DFT results

At the r2SCAN+rVV10 level, rhombohedral potassium scandium indium chloride KScIn2Cl6 in R-3, #148 shows a dE_g/dP of -31.7 meV/GPa, a calculated volumetric deformation potential of the energy gap of 0.50 eV, a calculated change in the smallest direct energy gap per unit volumetric strain of 0.83 eV and a bulk modulus of 15.8 GPa.
According to DFT-r2SCAN, Ga5Er3O12 garnet (remark: 4f levels left out) has a dE_g/dP of 38.0 meV/GPa, a calculated volumetric deformation potential of the energy gap of -6.94 eV, a calculated change in the smallest direct energy gap per unit volumetric strain of -6.94 eV and a bulk modulus of 183 GPa.